r²SCAN+rVV10 predicts that C14H13IN2PdS (space group P-1) has a NN Pd–I separation of 2.60 Å.

DFT-r2SCAN predicts that potassium gold oxide (K3AuO3) (space group P2_1/c) has a NN Au–O separation of 1.99 Å and a NN K–O separation of 2.52 Å.

r²SCAN+U predicts that silver zinc plutonium oxide (AgZn2PuO6) (space group P1) has a NN Pu–O separation of 1.84 Å, a NN Zn–O separation of 1.93 Å and a NN Ag–O separation of 2.08 Å.

DFT-r2SCAN gives intermetallic CaAg2Al (space group Pnma) a NN Ag–Al separation of 2.63 Å and a NN Ca–Ag separation of 3.15 Å.

DFT-r2SCAN gives strontium cerium hafnium oxide (Sr4CeHfO8) (space group P2/m) a NN Hf–O separation of 2.05 Å, a NN Ce–O separation of 2.21 Å and a NN Sr–O separation of 2.49 Å.

DFT-r2SCAN gives CrGeON (space group Pmc21) a NN Ge–O separation of 1.77 Å, a NN Ge–N separation of 1.83 Å and a NN Cr–N separation of 2.03 Å.

DFT-r2SCAN gives Ni3Te2Se4 (space group C2/m) a NN Ni–Se separation of 2.42 Å and a NN Ni–Te separation of 2.56 Å.

DFT-r2SCAN predicts that intermetallic V6Mo3Mn (space group P2_1/m) has a V–V nearest-neighbor distance of 2.56 Å, a NN V–Mn separation of 2.57 Å and a NN V–Mo separation of 2.57 Å.

DFT-r2SCAN predicts that barium nickel silicide (BaNi3Si2) (space group P6_3/mmc) has a NN Ni–Si separation of 2.28 Å, a Ni–Ni nearest-neighbor distance of 2.53 Å and a NN Ba–Si separation of 3.40 Å.

DFT-r2SCAN gives Cu5O4(PO4)2 (space group P-1) a NN P–O separation of 1.52 Å and a NN Cu–O separation of 1.82 Å.

r²SCAN+rVV10 predicts that La4Bi3Sb (space group P2/c) has a NN La–Sb separation of 3.28 Å and a NN La–Bi separation of 3.30 Å.

DFT-r2SCAN gives intermetallic MgAg2Zn (space group Imm2) a NN Ag–Zn separation of 2.79 Å and a NN Mg–Ag separation of 2.79 Å.

r²SCAN+rVV10 predicts that TiS2 (space group P63/mmc) has a NN Ti–S separation of 2.42 Å.

DFT-r2SCAN gives intermetallic SrNiZnGa (space group R3m) a NN Ni–Ga separation of 2.44 Å, a NN Ni–Zn separation of 2.53 Å and a NN Sr–Ni separation of 3.02 Å.

r²SCAN+rVV10 predicts that Sr4GeAs4 (space group P42/nmc) has a NN Ge–As separation of 2.46 Å and a NN Sr–Ge separation of 3.15 Å.

DFT-r2SCAN gives BaNi6P2 (space group P4/mmm) a NN Ni–P separation of 2.18 Å, a Ni–Ni nearest-neighbor distance of 2.44 Å and a NN Ba–P separation of 3.37 Å.

DFT-r2SCAN predicts that La2Ni4In5 (space group Fmmm) has a NN Ni–In separation of 2.45 Å and a NN La–Ni separation of 3.10 Å.

DFT-r2SCAN gives Ti6PdGe2 (space group P-62m) a NN Ti–Pd separation of 2.54 Å and a NN Ti–Ge separation of 2.66 Å.

DFT-r2SCAN gives scandium sulfide (ScS) (space group P6_3/mmc) a NN Sc–S separation of 2.62 Å.

r²SCAN+U predicts that rubidium yttrium plutonium oxide (Rb3Y2PuO6) (space group C2/m) has a NN Y–O separation of 2.31 Å, a NN Pu–O separation of 2.39 Å and a NN Rb–O separation of 2.89 Å.

DFT-r2SCAN gives LaPd2Al10 (space group Fmmm) a NN Pd–Al separation of 2.61 Å, an Al–Al nearest-neighbor distance of 2.67 Å and a NN La–Al separation of 3.20 Å.

DFT-r2SCAN predicts that NaSb(PO4)2 (space group C2/m) has a NN P–O separation of 1.47 Å, a NN Sb–O separation of 1.95 Å and a NN Na–O separation of 2.32 Å.

r²SCAN+U predicts that SrNiTi(PO4)3 (space group R3) has a NN P–O separation of 1.50 Å, a NN Ti–O separation of 1.89 Å, a NN Ni–O separation of 1.90 Å and a NN Sr–O separation of 2.48 Å.

DFT-r2SCAN predicts that intermetallic MgMnNi4 (space group F-43m) has a Ni–Ni nearest-neighbor distance of 2.36 Å, a NN Mg–Ni separation of 2.77 Å and a NN Mn–Ni separation of 2.77 Å.

DFT-r2SCAN predicts that intermetallic ZrIrBi (space group F-43m) has a NN Ir–Bi separation of 2.79 Å and a NN Zr–Ir separation of 2.79 Å.

DFT-r2SCAN predicts that CaAlF5 (space group Immm) has a NN Al–F separation of 1.76 Å and a NN Ca–F separation of 2.19 Å.

r²SCAN+rVV10 predicts that CsLiAc2S4 (space group Cmcm) has a NN Li–S separation of 2.45 Å, a NN Ac–S separation of 2.92 Å and a NN Cs–S separation of 3.57 Å.

DFT-r2SCAN gives intermetallic YNiSn2 (space group Pnma) a NN Ni–Sn separation of 2.48 Å, a NN Y–Ni separation of 3.11 Å and a NN Y–Sn separation of 3.12 Å.

DFT-r2SCAN predicts that intermetallic YbMn2 (space group Ama2) has a Mn–Mn nearest-neighbor distance of 2.68 Å and a NN Yb–Mn separation of 3.14 Å.

r²SCAN+rVV10 predicts that RbYHgS3 (space group Cmcm) has a NN Hg–S separation of 2.46 Å, a NN Y–S separation of 2.78 Å and a NN Rb–S separation of 3.31 Å.

DFT-r2SCAN gives intermetallic Nd2Ni2In (space group P4/mbm) a Ni–Ni nearest-neighbor distance of 2.46 Å, a NN Nd–Ni separation of 2.90 Å and a NN Ni–In separation of 3.01 Å.

DFT-r2SCAN gives SrPd6Al12 (space group R-3m) a NN Pd–Al separation of 2.49 Å and a NN Sr–Al separation of 3.30 Å.